First-principles data

Task: estimate the DFT (PBEsol) result for Zr5Ti3Co2Ag6 in I4mm (at 5 GPa).
Answer: calculated band gap 0.00 eV

Q: What does DFT-LDA give for GeZr2C2Sn in I-4m2, #119?
A: The calculated band gap is 0.00 eV.